Task: estimate the r²SCAN result for Si2BON3 [P-62c].
Answer: formation energy per atom -1.66 eV per atom

Q: What does r²SCAN give for LuTiO3 [R3c]?
A: The maximum on-site magnetic moment is 0.62 Bohr magnetons, the magnetic polarization J is 0.00 T and the energy change from FM to the most stable non-FM ordering is -4 meV per magnetic atom.